First-principles data

At the PBEsol on r²SCAN+rVV10 geometries level, Ga-substituted SrZrO3 perovskite (2 Ga replacing Zr, 1 O vacancy, 8-f.u. cell) (energetically lowest arrangement found, zero-stress geometry, Amm2, pseudocubic a ≤ b ≤ c (a shortest, c longest)) (remark: not checked against measurements) shows a site-averaged aa component of the Sr Born effective charge tensor of 2.51 e, a mean Sr BEC along b of 2.51 e, a ⟨Z*cc⟩ of Sr of 2.51 e, a site-averaged aa component of the Zr Born effective charge tensor of 5.70 e, a mean Zr BEC along b of 5.70 e and a ⟨Z*cc⟩ of Zr of 5.92 e.